Simulation summary

AgF₁₂Ta₂ [P1̄], ultrathin sheet, 1 layer by SOGGA → near-Fermi-level density of states (DOS, window half-width ≈ 0.2 eV) 0.375 states/eV per atom
MoPt5Cu4 [P4/mmm], (101) surface, 8.2 Å film by r2SCAN → near-Fermi-level density of states (DOS, window half-width ≈ 0.2 eV) 0.728 states/eV per atom